{"compound": "Sc4FeRh5 intermetallic", "space_group": "P4/mmm", "method": "r2SCAN+SOC", "orbital moments (spins along c, Fe) [μB]": 0.070, "orbital moments (spins along a, Fe) [μB]": 0.061}